Task: estimate the r2SCAN result for In substituting for Cu at the Σ5 (310)[001] symmetric tilt grain boundary in θ-CuAl2 (most stable site, one solute atom per 0.91 nm²).
Answer: shortest In–Cu interatomic distance involving the solute 2.43 Å, shortest In–Al interatomic distance involving the solute 2.65 Å, Bader charge of solute In -0.73 e and Voronoi volume of the In solute 16.5 Å^3